Computed values

1. Co1 Ni1 Si4 in P4/mmm: GGA-PBEsol lattice parameter a 3.775 Å, lattice parameter c 5.324 Å
2. Cd1 Pb4 S4 Se1 in Cm, phosphorus substituting for sulfur (P_S) (site 3 of 4), 8.33% P doping: GGA-PBEsol lattice parameter a 13.62 Å, b lattice parameter 4.099 Å, lattice parameter c 10.20 Å, avg. dopant–NN distance (6 neighbors) 2.832 Å, relative change in mean atomic volume -0.563 %
3. Ge3Sc6Sb6As2Te19 in P31m, middle pair: rVV10 lattice parameter a 7.362 Å, lattice parameter c 23.51 Å, minimum distance between the two arsenic atoms 4.250 Å
4. nickel monosilicide in Pmmn, zinc substituting for nickel (Zn_Ni), sublattice concentration 1/16: GGA-PBEsol lattice parameter a 2.956 Å, b lattice parameter 3.306 Å, lattice parameter c 4.694 Å, avg. dopant–NN distance (10 neighbors) 2.525 Å, relative change in mean atomic volume 1.513 %